DFT results

[rev-vdW-DF2] Ru(acac)2(CO)2 adsorbed on Ru(10-15), acac: acetylacetonate (remark: some starts fell apart, so it may be short-lived): adsorption zero-point energy difference, adsorbed minus free state = -0.14 eV, adsorbate net charge from Bader charge analysis = -1.46 e, work function change upon adsorption at one adsorbate per 1.69 nm² = -0.28 eV, harmonic ν_max of the adsorbate = 3057 cm⁻¹
[rev-vdW-DF2] BHBr2/Mo(321) adsorption system: adsorption zero-point energy difference, adsorbed minus free state = -0.01 eV, adsorbate net charge from Bader charge analysis = -0.86 e, work function change upon adsorption at one adsorbate per 1.11 nm² = -0.08 eV, harmonic ν_max of the adsorbate = 2029 cm⁻¹
[rev-vdW-DF2] adsorbed SiI3N(CH3)2 on the Mo–Si-terminated t-MoSi2(110) surface (t = tetragonal): adsorption zero-point energy difference, adsorbed minus free state = 0 eV, adsorbate net charge from Bader charge analysis = -0.58 e, work function change upon adsorption at one adsorbate per 1.25 nm² = -0.25 eV, harmonic ν_max of the adsorbate = 3041 cm⁻¹
[rev-vdW-DF2] cyclo[C(CH2CH3)CH2CH2CH2CH]* on Ir(211): adsorption zero-point energy difference, adsorbed minus free state = -0.05 eV, adsorbate net charge from Bader charge analysis = -0.07 e, work function change upon adsorption at one adsorbate per 1.09 nm² = -0.89 eV, harmonic ν_max of the adsorbate = 3014 cm⁻¹